DFT results

crystal	method	remark	reaction threshold energy from thermochemistry at 0 K [eV]
gas-phase ion-pair dissociation e⁻ + FeOBr₂ → FeOBr⁺ + Br⁻ + e⁻	B2GP-PLYP-D3(BJ)//ωB97X-D3(BJ)	not checked against measurements; spin-contaminated	8.58
gas-phase dissociative electron attachment e⁻ + GaMe(NH2)2 → Ga(NH2)2⁻ + CH3	PBE0-D3(BJ)//ωB97X-D3(BJ)	not checked against measurements	1.91
the gas-phase ion-pair formation e⁻ + WMe5 → WMe4⁺ + CH3⁻ + e⁻	r2SCAN-D4//ωB97X-D3(BJ)	not checked against measurements	8.19
gas-phase electron-impact dissociative ionization IrH₂F + e⁻ → F⁺ + IrH₂ + 2e⁻	PBE0-D3(BJ)//ωB97X-D3(BJ)	not checked against measurements	21.37